{"compound": "interstitial H near the Al₂O₃/In-terminated InP(001) interface", "system": "1.7 Å into the InP from interface 2, the lower cation-terminated (001) face of InP against Al2O3, bonded to 1 P at charge +1, bonded to 1 P at charge -1", "method": "HISS", "remark": "one site in one model; a metastable level in HSE06; its depth differs with its charge; the same calculation in HSE06 missed its lab check", "Et − Ev (0/-1), InP [eV]": 1.57}